{"formula": "B-Ta2O5", "case": "Pd substitutional on Ta (PdTa)", "xc": "hybrid DFT (HSE06)", "nearest-neighbour Pd–O distance, charge state 0 [Å]": 1.92, "distance of the Pd atom from the lattice site, charge 0 [Å]": 0.19, "nearest-neighbour Pd–O distance, charge state -1 [Å]": 1.93, "distance of the Pd atom from the lattice site, charge -1 [Å]": 0.18, "nearest-neighbour Pd–O distance, charge state -2 [Å]": 1.94, "distance of the Pd atom from the lattice site, charge -2 [Å]": 0.16}